Calculated properties

2H-tungsten diselenide, complex formed by a W vacancy and an interstitial H atom, 2H polytype, at the measured lattice, charge -1, atom: W with 1 H at 1.86 Å and 6 Se at 2.53 to 2.55 Å, 1.9 Å from the defect | PBEsol ΔSCF on r2SCAN geometries (remark: such values missed their lab check, which had only other elements; the ground state's spin is unsure) | W 4f core-electron binding energy shift (ΔCEBE) relative to the pristine lattice: -0.23 eV
SnMe4 adsorbed on α-cristobalite SiO2(101) with 4.9 single silanols per nm², coverage 0.61 per nm², intact | r2SCAN+rVV10 | net Bader charge of the adsorbate: 0.03 e | vacuum level shift upon adsorption: -0.13 eV
hexafluoroacetylacetone (enol) adsorbed on β-Si3N4(0001) with 6.0 NH2 and 6.0 NH per nm², coverage 0.67 per nm², intact | ωB97M-V//r2SCAN+rVV10 (remark: not checked against measurements; at best metastable, as a reacted form is lower in r2SCAN+rVV10) | E$_{slab}$+ads − E$_{slab}$ − E$_{ads}$,free: -0.63 eV
amorphous In-Ga-Zn oxide (In:Ga:Zn = 2:3:1), O atom (bonded to 3 In and 1 Ga at 1.90 to 2.30 Å), defect-free, quenched sample 2 | r2SCAN (remark: such values missed their lab check; a learned potential made the glass) | ¹⁷O C_Q: -2.31 MHz | η$_{Q}$: 0.46